Calculated properties

[r2SCAN] monoclinic Ag₁₀FeCu₅ [Cm], close pair (remark: doubtful: the run may have ended in a false, metastable or unconverged electronic or spin state): interaction energy of the pair (negative for attraction) = -0.383 eV
[rev-vdW-DF2] triclinic RuNi₃InSi₇ [P1], close pair (remark: doubtful: it includes the strain energy of another functional's geometry): interaction energy of the pair (negative for attraction) = -0.311 eV
[PET-OMat-S (machine-learned potential)] orthorhombic Ti₇RhAl₄C₄ [Aem2], far pair: interaction energy of the pair (negative for attraction) = 0.098 eV
[SevenNet-0 (machine-learned potential)] triclinic Ag₅SnP₂Se₈ [P1], middle pair: interaction energy of the pair (negative for attraction) = 0.094 eV